Computed values

Crystal, Space group, Case, Theory, Remark, Result, measured
CdHgZn3S5, R3m, "(11-20) surface, 7.8 Å film", GGA-PBEsol, -, valence band maximum below the vacuum level 6.01 eV, -
GeSiO4, Cmmm, "neutral native oxygen interstitial, pure-element reservoirs, 24-atom supercell", WC, doubtful: it includes the strain energy of another functional's geometry, formation energy 3.36 eV, -
CdZn2O3, P63mc, "neutral O vacancy (next to 3 Cd and 1 Zn), 48-atom cell, from the pure elements", MACE-MPA-0 (machine-learned potential), -, formation energy 2.55 eV, -
beta-CrCsCl3, -, "(100) facet, 12.4 Å slab", GGA-PBEsol, not the ground state, magnetization M 0.80 μB per atom, -
full-Heusler InCo2Fe, -, "(110) facet, 4.2 Å slab", GGA-PBE, -, magnetization M 1.36 μB per atom, -
Sb2Te3, R-3m, "neutral tellurium vacancy defect (3-fold site), -1% biaxial (0001) strain, 35-atom supercell, Sb-rich conditions", revPBE+D3(BJ), doubtful: it includes the strain energy of another functional's geometry, formation energy 1.39 eV, -
GeSi3, R3m, "neutral Si vacancy (next to 4 Si), under +1.5% of biaxial strain in the (0001) plane ({111} on the underlying cubic axes), 28-atom cell", GGA-PBE, -, mean outward NN displacement Δr around the defect -0.592 Å; maximum host-atom displacement 2.244 Å, -
AuPdSn2, P-3m1, "(11-20) surface, 8.5 Å film", GGA-PBEsol, doubtful: it includes the strain energy of another functional's geometry, E_surf 0.98 J/m^2, -
anticotunnite Na2S, -, "(001) facet, 8.3 Å slab", RPBE, -, computed minimum vertical band gap 1.914 eV, -
Y2O3, R-3c, "neutral Li interstitial, 30-atom cell", HSE06@PBE, -, computed max. energy gap near E_F 4.748 eV; computed occupied-unoccupied gap 1.063 eV; total magnetic moment per cell 1 Bohr magnetons; maximum site-projected spin moment 0.117 Bohr magnetons, "undoped Y2O3 (cubic, Ia-3): band gap 5.6 eV"
Al4PBi2Sb, P3m1, "(11-20) facet, 10.8 Å slab", PET-OMAD-S (machine-learned potential), -, E_surf 0.38 J/m^2, -
SnSb2Te4, R-3m, "neutral tin vacancy defect, 28-atom simulation cell", rev-vdW-DF2, -, mean outward NN displacement Δr around the defect -0.060 Å; maximum host-atom displacement 0.277 Å, -